{"formula": "C1 Ti1", "sg": "#225", "case": "Sn diffusion by exchange with a vacancy, on C's site, paired with a vacancy of C", "xc": "RPBE on r2SCAN geometries", "remark": "not checked against measurements; activation energies built on it missed their lab check", "Em (3D) [eV]": 2.60, "highest saddle-point energy for solute jumps, relative to the most stable solute–vacancy pair [eV]": 1.39}
{"formula": "F on N's site with added H near the interface of SiO2 on the polar faces of GaN", "case": "3.2 Å into the GaN from interface 1, the Ga face, (0001), of GaN against SiO2", "xc": "DFT-HSE06", "remark": "one site in one model; shallow levels aren't counted; its depth differs with its charge", "preferred charge state in the p-type limit (Fermi level at the GaN VBM) [e]": 3, "stable charge q at the GaN conduction-band edge Fermi level position [e]": 1}